Simulation summary

According to HSE12s, A15 V3Ga has a lowest zone-center optical phonon frequency (negative if imaginary) of -161.9 cm-1.
According to DFT-HSE06, monoclinic CsRbGe2F6 (space group Pm) has a lowest zone-center optical phonon frequency (negative if imaginary) of 36.72 cm-1.